Calculations on hexagonal VIrPd (#194) with r2SCAN (remark: without LO-TO splitting) yield a highest phonon wavenumber at q = 0 (without LO–TO splitting) of 262 cm^-1.
Calculations on tetragonal AuAlS2 (#122) with PBEsol (remark: doubtful) yield an average high-frequency dielectric constant of 8.115 and a directionally averaged long-wavelength refractive index of 2.849.
With AM05, we obtain for tetragonal ordered Cs0.5Rb0.5In0.5Ga0.5O2 (#82) a directional harmonic mean hole mass ⟨1/mh*⟩⁻¹ of 2.185 m₀.
With PBEsol, we obtain for tetragonal NbNiCu2 (#99) an atomic volume of 12.6 A^3/atom.
Calculations on tetragonal ZnCd4In2S8 (#119) with r²SCAN0 yield a calculated band gap of 3.10 eV.
With rigid-ion Morse (force field), we obtain for cubic Mg2GeO4 (#227) (-1.5% uniaxial strain along [001]) a lowest zone-centre optic mode frequency (negative when imaginary) of 193.4 cm^-1.
Calculations on monoclinic BaMgB2O5 (#5) (+0.5% biaxial strain in the (100) plane) with HSE06 yield a calculated band gap of 6.08 eV.
With SevenNet-l3i5 (machine-learned potential), we obtain for tetragonal TiNb2Mn3 (#123) a c44 of 38.06 GPa, a Voigt-Reuss-Hill Poisson ratio ν_VRH of 0.394, a vL (polycrystal) of 5.687 km s⁻¹, an isotropic aggregate VS of 2.380 km s⁻¹ and a Debye temperature from elastic constants of 332.5 K.
Calculations on orthorhombic Mo2RuAl (#71) with WC yield an electronic density of states near the Fermi level (within about 0.2 eV) of 0.478 states/eV per atom and a Fermi-surface average of vF of 4.821 10⁵ m/s.
Calculations on monoclinic Mg4NbPN6 (#8) with r2SCAN (remark: doubtful) yield an effective mass of electrons of 1.00 m₀.
With LDA, we obtain for triclinic CaAg2SiSeS3 (#1) (remark: doubtful: it relaxed to a cell whose proportions differ from the given one's by over 8%) a heat of formation of -0.86 eV per atom.
With PBEsol, we obtain for tetragonal CaMn2Bi2 (#139) (at 0.5 GPa) an atomic volume of 24.2 A^3/atom.
With HSE06, we obtain for Zr4PdPt (P4/mmm) (remark: without LO-TO splitting) a highest phonon wavenumber at q = 0 (without LO–TO splitting) of 235 cm^-1.
With r2SCAN, we obtain for tetragonal KTaN2 (#122) a directional harmonic mean hole mass ⟨1/mh*⟩⁻¹ of 0.969 m₀.
With Tersoff (force field), we obtain for SiGe (Pmma) (+4.5% biaxial strain in the (010) plane) an E_strain of 46.58 meV atom⁻¹ and an average in-plane stress (σxx + σyy)/2 (tensile > 0) of 7.239 GPa.
With SOGGA, we obtain for monoclinic Sc2SnS4 (#12) an atomic volume of 22.5 A^3/atom.